DFT results

r2SCAN with HSE06's shift run on amorphous 75.4SiO2·9.3Al2O3·15.3CaO (remark: a learned potential made the glass) finished: theoretical Tauc band gap = 6.96 eV, RI at 633 nm = 1.530
r²SCAN run on amorphous Hf94Si6 oxynitride with 50% N (remark: a learned potential made the glass) finished: ε(0) = 22.3
r²SCAN run on amorphous 60La2O3·40ZrO2 (remark: a learned potential made the glass) finished: ε(0) = 26.3
r2SCAN with HSE06's shift run on amorphous 67.5SiO2·18.5K2O·10.6B2O3·3.3Li2O (remark: a learned potential made the glass) finished: theoretical Tauc band gap = 6.19 eV, RI at 633 nm = 1.460
r2SCAN+rVV10 run on a-Hf0.92Lu0.08O0.784N0.784 (remark: a learned potential made the glass) finished: ρ = 10.03 g/cc, Young's modulus (Y) = 160 GPa, mean cation coordination number = 5.85, average nearest-neighbor bond length = 2.144 angstrom, per-atom formation energy = -2.70 eV per atom
r2SCAN with HSE06's shift run on amorphous 33.3La2O3·48ZrO2·18.7TiO2 (remark: a learned potential made the glass) finished: theoretical Tauc band gap = 4.54 eV, RI at 633 nm = 2.141
r2SCAN with HSE06's shift run on a-Si0.63Al0.22B0.1Y0.05O0.511N0.87 (remark: a learned potential made the glass) finished: theoretical Tauc band gap = 4.62 eV, RI at 633 nm = 1.885
r2SCAN with HSE06's shift run on a-B48N6H46 (ρ = 1.757 g/cm³) (remark: a learned potential made the glass; this method failed a lab check: refractive index) finished: RI at 633 nm = 2.261
r2SCAN+rVV10 run on amorphous Si30Ga25Zn25W20 oxide (remark: a learned potential made the glass) finished: ρ = 4.542 g/cc, Young's modulus (Y) = 60.3 GPa, mean cation coordination number = 4.37, average nearest-neighbor bond length = 1.824 angstrom, per-atom formation energy = -2.27 eV per atom
r2SCAN+rVV10 run on a-SiO0.762N0.825 (remark: a learned potential made the glass) finished: ρ = 2.748 g/cc, Young's modulus (Y) = 165 GPa, mean cation coordination number = 3.99, average nearest-neighbor bond length = 1.694 angstrom, per-atom formation energy = -1.86 eV per atom
r²SCAN run on amorphous Fe69Co14B17 alloy (remark: a learned potential made the glass) finished: ρ = 7.558 g/cc, mean coordination number (MCN) = 12.3, average nearest-neighbor bond length = 2.485 angstrom, per-atom formation energy = 0.0349 eV per atom
r2SCAN+rVV10 run on a-Si0.76B0.24O1.414N0.31 (remark: a learned potential made the glass) finished: ρ = 2.163 g/cc, Young's modulus (Y) = 69.4 GPa, mean cation coordination number = 3.72, average nearest-neighbor bond length = 1.600 angstrom, per-atom formation energy = -2.44 eV per atom
r2SCAN with HSE06's shift run on amorphous Si25Te75 (remark: a learned potential made the glass) finished: RI at 1550 nm = 3.276
r2SCAN with HSE06's shift run on amorphous Zn67Mg25Ge8 oxide (remark: a learned potential made the glass) finished: RI at 633 nm = 1.937
r2SCAN with HSE06's shift run on a-SiO1.106N0.596 (remark: a learned potential made the glass) finished: theoretical Tauc band gap = 5.01 eV, RI at 633 nm = 1.669
r2SCAN with HSE06's shift run on amorphous 50ZrO2·25PbO·25TiO2 (remark: a learned potential made the glass) finished: theoretical Tauc band gap = 4.01 eV, RI at 633 nm = 2.271
r2SCAN+rVV10 run on a-Ge20As30Te50 (remark: a learned potential made the glass) finished: ρ = 5.283 g/cc, Young's modulus (Y) = 23.1 GPa, mean coordination number (MCN) = 2.73, average nearest-neighbor bond length = 2.609 angstrom, per-atom formation energy = 0.0764 eV per atom
r²SCAN run on amorphous Fe59Ga6B35 alloy (remark: a learned potential made the glass) finished: ρ = 7.018 g/cc, mean coordination number (MCN) = 11.6, average nearest-neighbor bond length = 2.378 angstrom, per-atom formation energy = -0.0206 eV per atom
r²SCAN run on amorphous 55TiO2·45HfO2 (remark: a learned potential made the glass) finished: ε(0) = 25.1
r2SCAN with HSE06's shift run on amorphous 76.7TiO2·8.3Bi2O3·2.8La2O3·12.2TeO2 (remark: a learned potential made the glass) finished: theoretical Tauc band gap = 3.87 eV, RI at 633 nm = 2.352
r2SCAN with HSE06's shift run on a-As25Sb25Se50 (remark: a learned potential made the glass) finished: RI at 1550 nm = 3.381
r²SCAN run on amorphous 35La2O3·60.1SiO2·4.9Ta2O5 (remark: a learned potential made the glass) finished: ΔE_form = -3.362 eV per atom
r²SCAN run on amorphous Hf91Al9 oxide (remark: a learned potential made the glass) finished: ε(0) = 17.9
r2SCAN+D3 run on a-Ga11Ge11.5As24S53.5 (remark: a learned potential made the glass) finished: ΔE_form = -0.276 eV per atom
r2SCAN with HSE06's shift run on a-Ge29As22Sb19Te30 (remark: a learned potential made the glass; this method failed a lab check: Tauc gap, between like materials) finished: theoretical Tauc band gap = 0.325 eV
r²SCAN run on amorphous Ga20Ge18S50Se12 (remark: a learned potential made the glass) finished: ε(0) = 9.10
r2SCAN with HSE06's shift run on a-Ge31Te19Se50 (remark: a learned potential made the glass; this method failed a lab check: Tauc gap, between like materials) finished: theoretical Tauc band gap = 1.15 eV
r²SCAN run on amorphous Hf66Al19Zr15 oxide (remark: a learned potential made the glass) finished: ε(0) = 17.6
a learned potential run on amorphous As19Ge15S66 finished: ρ = 2.648 g/cc, number density n = 34.45 atoms/nm³, average CN = 2.494
r²SCAN run on amorphous 38.1Ta2O5·41.3HfO2·11.9Al2O3·8.7Nb2O5 (remark: a learned potential made the glass) finished: ε(0) = 15.9
HSE run on amorphous 87.6SiO2·12.4Al2O3 (remark: a learned potential made the glass) finished: theoretical band gap Eg including band-tail states = 6.30 eV
r²SCAN run on amorphous H35B22N22C21 at 2.696 g/cm³ (remark: a learned potential made the glass) finished: ε(0) = 7.36